Calculations on ZrMoPCl (Pmm2) with r²SCAN (remark: doubtful: it includes the strain energy of another functional's geometry) yield a formation enthalpy of -0.76 eV/atom.

Calculations on CuAu-ordered InGaP2 (P-4m2) with PET-OMAD-S (machine-learned potential) yield a formation enthalpy of -0.28 eV/atom.